## clean Cu(100), ordered monolayer of the carboxylic acid C13H10O2 (R-COOH → RCOO* + ½ H2, R = biphenyl-4-yl), surface density 5.26 molecules per nm², 2 in each cell
rev-vdW-DF2 results
mean number of bonds to the surface: 2.5 per molecule
mean bond length from the molecule's O to the surface's Cu: 2.03 Å

## CdI2-type HfS₂, hafnium-site silver
r2SCAN+rVV10 with HSE06 band edges results
remark: a lower state may be missing
zero phonon line (hole capture at charge -2): 0.94 eV
relaxation energy (hole capture at charge -2): 0.48 eV
mean phonon energy (hole capture at charge -2): 22 meV
lower bound on the Huang Rhys factor (hole capture at charge -2): 21.2
classical barrier to nonradiative capture (hole capture at charge -2): 0.11 eV
emission width at 300 K (hole capture at charge -2): 0.38 eV

## a-In–Ga–Zn–O with cation ratio In:Ga:Zn = 3:2:1, In atom (with a share of the trapped electrons; neighbours O at 2.11, 2.17, 2.20 and 2.31 Å; nearest metal Ga at 2.64 Å; 1.86 Å from the defect) at an O vacancy with one H 2.9 Å away (charge -1; as H on metal; the missing O was bonded to 1 In, 1 Ga and 2 Zn; the metals nearest to the vacant site are Ga at 1.7 Å, In at 1.9 Å, Zn at 2.2 Å, Zn at 2.3 Å and In at 3.6 Å)
r2SCAN ΔSCF results
remark: not checked against measurements; a learned potential made the glass; it may ionize in a larger cell; metals trap two of the electrons, and in HSE06 such forms are almost never as stable as charge +1; without the cell's charged background, about 0.2 eV higher per unit of positive charge
core-level In 3d binding-energy shift (relative to its element's mean in the defect-free film): 0.00 eV

## reaction Zr(MeCp)2(CH3)* → Zr(MeCp)(CH3)* + (MeCp)* on Si-terminated ZrSi2(021) (axes c < a < b)
rev-vdW-DF2 results
remark: this method puts whole depositions too far uphill
reaction energy (each species adsorbed separately): -0.37 eV

## bare Co(0001), reaction BH3 → BH2* + H* (dissociative adsorption), 0.84 nm² cell
transition-state theory on RPBE//r2SCAN+rVV10 results
remark: r2SCAN+rVV10 missed its lab check on barriers
log10 of the rate constant of crossing the barrier in s⁻¹ (from the adsorbed state, 100 °C): 11.0
log10 of the rate constant of crossing the barrier in s⁻¹ (from the adsorbed state, 200 °C): 11.6
log10 of the rate constant of crossing the barrier in s⁻¹ (from the adsorbed state, 300 °C): 11.9
log10 of the rate constant of crossing the barrier in s⁻¹ (from the adsorbed state, 400 °C): 12.2

## Zr2Si (I4/mcm), rearranged defect that began as C on Zr's site
r2SCAN + defect scattering theory results
remark: not checked against measurements; a host atom left its site as it relaxed
residual resistivity in the dilute limit (averaged over directions): 62.2 μΩ cm per at.%
residual resistivity in the dilute limit (along a): 76.9 μΩ cm per at.%
residual resistivity in the dilute limit (along c): 32.7 μΩ cm per at.%

## β-Si3N4(0001) with 6.0 NH2 and 6.0 NH per nm², band of the Ru-C stretch of CH bonded to two C and Ru (2 modes per cell) at the reacting site after the step N-H* + RuCp2 → N-Ru(C5H5)* + CpH, 1.5 nm² cell
rev-vdW-DF2 results
remark: the product may have lower forms
mean length of the stretching bonds: 2.123 Å

## ZnO (P6₃mc), wurtzite, uniaxial tension along [21̄1̄3], all other stress components relaxed
DFT (r2SCAN) results
transverse strain (along [01-10], at 1% tensile strain): -0.3 %
transverse strain (along [01-10], at 2.5% tensile strain): -0.8 %
transverse strain (along [01-10], at 5% tensile strain): -1.4 %
transverse strain (along [01-10], at 7.5% tensile strain): -2.0 %
transverse strain (along [01-10], at 10% tensile strain): -2.5 %
transverse strain (along [01-10], at 12.5% tensile strain): -2.9 %

## amorphous indium gallium oxide with an atomic In:Ga ratio of 1:5, O atom (of a hydroxyl; neighbours Ga at 1.87 Å (which has 5 O), In at 2.19 Å (6 O); H at 1.040 Å; 1.04 Å from the defect) at interstitial H (charge +1; as a hydroxyl; nearest metals Ga at 2.3 Å, Ga at 2.5 Å, In at 2.5 Å, Ga at 2.6 Å and Ga at 3.0 Å), broadened by 1 eV, energy scale aligned to the experimental peak of ZnO
r2SCAN with a full core hole results
remark: not checked against measurements; a learned potential made the glass
peak cross-section of the O K-edge absorption (1st of 4 peaks): 0.95 Mb
peak cross-section of the O K-edge absorption (2nd of 4 peaks): 1.08 Mb
peak cross-section of the O K-edge absorption (3rd of 4 peaks): 1.28 Mb
peak cross-section of the O K-edge absorption (4th of 4 peaks): 0.51 Mb

## aqueous H₂O₂ etch step on an oxidized Zr nitride surface (cluster ZrF₃-NHZr(OH)₃, Zr-N bond broken, O-O bond kept), 3 added explicit waters, c(etchant) = 1 mol/L, via initial addition of the new group to the metal
ωB97M-V/SMD//B3LYP-D4 results
remark: this method missed its lab check; includes the metal's uptake of water; the metal may hold too few waters; forms with a further bridge, which can be much lower, were left out
Gibbs energy of the product complex relative to the separated reactants (25 °C): -239.2 kJ/mol

## interstitial hydrogen near the interface of SiO₂ with Si₀.₇₅Ge₀.₂₅(110) pseudomorphically strained to Si, 0.2 Å into the Si0.75Ge0.25 from interface 1, bonded to 1 Si at charge +1, bonded to 1 Si at charge -1, Fermi level at the VBM of Si0.75Ge0.25, against H2 molecules
DFT (r2SCAN) results
remark: one site in one model; its rebonding leaves an atom further out short of a bond; not checked against measurements
formation energy (charge 0): 1.41 eV

## amorphous indium zinc oxide with an atomic In:Zn ratio of 2:1, In atom (bonded to 5 O; 3.33 Å from the defect) at interstitial H (charge +1; as a hydroxyl; nearest metals Zn at 2.4 Å, In at 2.6 Å, In at 2.7 Å, In at 2.7 Å and Zn at 3.0 Å)
DFT (r2SCAN) results
remark: not checked against measurements; a learned potential made the glass; includes a lasting rearrangement of the glass; without the cell's charged background, about 0.2 eV higher per unit of positive charge; with the core hole its sign may differ
initial-state In 1s binding-energy shift (relative to its element's mean in the defect-free film): 0.27 eV
initial-state In 1s binding-energy shift (relative to the same atom without the defect): -0.15 eV

## cubic Y₂O₃, yttrium-site scandium, Y site with O coordination number 6 and average bond distance 2.28 Å, supercell moment 0 μB for charge 0, 1 μB for charge -1
HSE06 + one-dimensional multiphonon theory results
remark: from an extrapolated curve; such values missed their lab check badly, and real capture can be far faster
direct multiphonon capture cross-section at 300 K (electron capture at charge 0): 3.1e-17 cm²
direct multiphonon capture cross-section at 150 K (electron capture at charge 0): 4.4e-19 cm²
direct multiphonon capture cross-section at 450 K (electron capture at charge 0): 2.1e-16 cm²
direct multiphonon capture coefficient at 300 K (electron capture at charge 0): 5e-10 cm³/s
activation energy of the capture cross-section near 300 K (electron capture at charge 0): 0.14 eV

## hydrogen-terminated Si-face 4H-SiC(0001) surface (one H on each surface Si), band of the bend of SiH bonded to three C (8 modes per cell) at the reacting site after the step Si-H* + Hf(NMe2)4 → Si-Hf(NMe2)3* + HNMe2, 1.0 nm² per periodic cell
DFT (PBEsol) results
remark: not checked against measurements; the product may have lower forms; less sure, as it couples to atoms that were held
infrared intensity (per cell, field normal to the surface): 1.0 km/mol

## a-SiO₂ surface, OH coverage 4.1 nm⁻², reaction O-H* + SiH(NMe2)3 → O-SiH(NMe2)2* + HNMe2 (first ligand exchange), in-plane supercell area 1.45 nm²
rev-vdW-DF2//r2SCAN+rVV10 results
remark: r2SCAN+rVV10 missed its lab check on barriers; a higher saddle may lie on the way; a lower path may exist; one patch of a glass that a learned potential made; the saddle covers only a later part of the step; the saddle covers only part of the step
reverse barrier (from the adsorbed products): 0.58 eV

## regular Si-N bond near the interface of Si₃N₄ on the polar faces of Al₀.₂₅Ga₀.₇₅N, 1.1 Å into the amorphous Si3N4 from interface 2, the N face, (000-1), of Al0.25Ga0.75N against Si3N4, total charge 0, reaction: Si-N + H2O → Si-OH + H-N
hybrid DFT (HSE06) results
remark: one path at one site in one model; the bonds that change differ from those named; an end point may not be fully relaxed; may include a change elsewhere in the stack; the path dips below its end; not checked against measurements
energy of the final state relative to the neutral site alone and H2O in the gas: -0.10 eV